Computed values

Zr<sub>2</sub>Zn<sub>2</sub>Al (space group #127) was studied in r2SCAN, where its mean Bader atomic volume of zirconium equals 16.4 Å³, its mean Bader atomic volume of zinc equals 20.7 Å³ and its mean Bader atomic volume of aluminum equals 16.3 Å³.